Computed values

| formula | case | functional | remark | result |
|---|---|---|---|---|
| gas-phase reaction Zn(acac)2 + HF → ZnF(acac) + Hacac | acac: acetylacetonato | r2SCAN-D4//PBE0-D3(BJ) | not checked against measurements | reaction enthalpy at 298 K 56.8 kJ/mol |
| the gas-phase ligand exchange RhCl(PF3)2 + Zn(C2H5)2 → Rh(C2H5)(PF3)2 + Zn(C2H5)Cl | - | ωB97M-V//ωB97X-D3(BJ) | not checked against measurements | reaction enthalpy at 298 K -98.0 kJ/mol; Gibbs energy of reaction at 100 °C and 1 bar -91.3 kJ/mol; Gibbs energy of reaction at 200 °C and 1 bar -89.9 kJ/mol; Gibbs energy of reaction at 300 °C and 1 bar -88.4 kJ/mol; Gibbs energy of reaction at 400 °C and 1 bar -87.1 kJ/mol |
| metathesis reaction SiH₃N(CH₃)₂ + BCl₃ → SiH₂ClN(CH₃)₂ + BHCl₂ in the gas phase | - | CCSD(T)//ωB97X-D3(BJ) | not checked against measurements | reaction enthalpy at 298 K -41.8 kJ/mol |
| gas-phase reaction Mo(PhEt)2 → Mo(cyclo[C(CH2)CHCHCHCHCH])(PhEt) + CH3 | PhEt: ethylbenzene | r2SCAN+rVV10//PBE0-D3(BJ) | not checked against measurements | reaction enthalpy at 298 K 282.2 kJ/mol |
| gas-phase reaction Ti(NMe2)3(NiPr2) → Ti(NHiPr)(NMe2)3 + propene | - | ωB97M-V//PBE0-D3(BJ) | not checked against measurements | reaction enthalpy at 298 K 70.9 kJ/mol; Gibbs energy of reaction at 298 K and 1 bar 9 kJ/mol; Gibbs energy of reaction at 500 K and 1 bar -32 kJ/mol; Gibbs energy of reaction at 700 K and 1 bar -72 kJ/mol |
| gas-phase reaction GaI3 + NH3 → GaI2(NH2) + HI | - | ωB97M-V//PBE0-D3(BJ) | not checked against measurements | reaction enthalpy at 298 K 75.4 kJ/mol; Gibbs energy of reaction at 298 K and 1 bar 71 kJ/mol; Gibbs energy of reaction at 500 K and 1 bar 66 kJ/mol; Gibbs energy of reaction at 700 K and 1 bar 61 kJ/mol |
| the gas-phase reaction Al(EtCp)(CH3)2 → Al(cyclo[C(CH2CH2)CHCHCHCH])(CH3) + CH4 | - | rev-vdW-DF2//PBE0-D3(BJ) | not checked against measurements | reaction enthalpy at 298 K 52.2 kJ/mol |
| gas-phase reaction CH3C(CH2)NH2 → CH3CCH + NH3 | - | r2SCAN-D4//PBE0-D3(BJ) | not checked against measurements | reaction enthalpy at 298 K 146.3 kJ/mol |
| gas-phase reaction VO(OiPr)3 + H2O → VO(OH)(OiPr)2 + iPrOH | - | CCSD(T)//PBE0-D3(BJ) | not checked against measurements | reaction enthalpy at 298 K 26.1 kJ/mol |
| gas-phase reaction CuI → Cu + I | - | PBE0-D3(BJ) | not checked against measurements | reaction enthalpy at 298 K 266.7 kJ/mol; reaction entropy at 298 K and 1 bar 91 J/(mol K) |
| gas-phase oxidative addition IrCp + SiH2Cl2 → IrH(SiHCl2)Cp | - | CCSD(T)//ωB97X-D3(BJ) | the same calculation in ωB97M-V missed its lab check on transition metals' reaction enthalpies; strong spin-orbit coupling is left out | reaction enthalpy at 298 K -371.6 kJ/mol |
| gas-phase reaction PH2(SMe) → PH + MeSH | - | CCSD(T)//PBE0-D3(BJ) | not checked against measurements | reaction enthalpy at 298 K 220.2 kJ/mol |
| gas-phase reaction W(NtBu)2(NMe2)2 → W(NtBu)2H(NMe2) + MeN=CH2 | - | ωB97M-V//PBE0-D3(BJ) | not checked against measurements | reaction enthalpy at 298 K 151.6 kJ/mol; Gibbs energy of reaction at 298 K and 1 bar 100 kJ/mol; Gibbs energy of reaction at 500 K and 1 bar 63 kJ/mol; Gibbs energy of reaction at 700 K and 1 bar 26 kJ/mol |
| gas-phase reaction SiHMe(OEt)2 → SiH2Me(OEt) + MeCHO | - | ωB97M(2)//PBE0-D3(BJ) | not checked against measurements | reaction enthalpy at 298 K 176.2 kJ/mol |
| gas-phase reaction Se(iPr)2 → SeH(iPr) + propene | - | ωB97M-V//PBE0-D3(BJ) | not checked against measurements | reaction enthalpy at 298 K 87.6 kJ/mol; Gibbs energy of reaction at 298 K and 1 bar 31 kJ/mol; Gibbs energy of reaction at 500 K and 1 bar -9 kJ/mol; Gibbs energy of reaction at 700 K and 1 bar -49 kJ/mol |
| gas-phase reaction CH3CH(CH3)NCHCHNH → CH3CHNCHCHNH + CH3 | - | PBE0-D3(BJ) | - | reaction enthalpy at 298 K 279.5 kJ/mol; reaction entropy at 298 K and 1 bar 172 J/(mol K) |